Within r2SCAN+rVV10, Fm-3m TiN (100) grown on I-42m Ag2BaGeS4 (001) is found to have a shortest interfacial contact distance of 2.46 Å and an interface dipole potential of -0.877 eV.
Within DFT (r2SCAN), NaPd4Cd8 (I4/mmm) is found to have a net spin moment of 0.00 μB/atom.
Fm-3m SnF3 (100) with a Fm-3m KCl (100) overlayer was studied in r2SCAN+rVV10 with HSE06 band edges, where its valence band offset of KCl with respect to SnF3 equals -0.0333 eV and its conduction band offset of KCl with respect to SnF3 equals 2.59 eV.
Pm-3m TiIr3(111) on Fm-3m Ir(111) was studied in r2SCAN+rVV10, where its work per unit area to separate the interface into two free surfaces equals 6.13 J/m2, its shortest interfacial contact distance equals 2.66 Å and its contact potential difference Φ(TiIr3) − Φ(Ir) equals -0.511 eV.
I4_1/amd Sn (110) grown on P4/mmm FePd (101) was studied in r2SCAN+rVV10, where its work per unit area to separate the interface into two free surfaces equals 2.33 J/m2, its shortest interfacial contact distance equals 2.57 Å and its contact potential difference Φ(Sn) − Φ(FePd) equals -0.198 eV.
Pm-3m LaAlO3 (100) with an I-43d Sc4C3 (100) overlayer, fit 2 was studied in r2SCAN+rVV10 with HSE06 band edges, where its valence band offset of Sc4C3 with respect to LaAlO3 equals 3.84 eV and its conduction band offset of Sc4C3 with respect to LaAlO3 equals -0.0621 eV.
Fd-3m ZrW2 (110) grown on Pnma GdAlO3 (001) was studied in r2SCAN+rVV10, where its shortest interfacial contact distance equals 2.14 Å and its interface dipole potential equals 0.732 eV.
the I4/mmm In (001)/Pc Ag2ZnSiS4 (010) contact was studied in r2SCAN+rVV10 with HSE06 band edges (remark: this method failed a lab check: a barrier's change between two metals on one substrate), where its barrier height ΦBn equals 1.25 eV and its barrier height ΦBp equals 1.73 eV.
Pm-3m SrTl (111) grown on R3m Sb2TeSe2 (0001) was studied in r2SCAN+rVV10 (remark: this method failed a lab check: work of separation), where its work per unit area to separate the interface into two free surfaces equals 1.08 J/m2.
Within r2SCAN+rVV10, Fd-3m Si(110) on R-3m KLaO2(0001), fit 4 is found to have a work per unit area to separate the interface into two free surfaces of 0.315 J/m2, a shortest interfacial contact distance of 3.27 Å and an interface dipole potential of 3.28 eV.
Within r2SCAN+rVV10, Pm-3n W(100) on I4/mmm Ca2ZnN2(001) is found to have a shortest interfacial contact distance of 1.92 Å and an interface dipole potential of 3.70 eV.
Y2Hf2N3 (R-3m) was studied in DFT (r2SCAN), where its formation energy with respect to competing phases equals 40 meV/atom, its cohesive energy equals 6.72 eV atom⁻¹ and its DOS at EF equals 0.32 per eV per atom.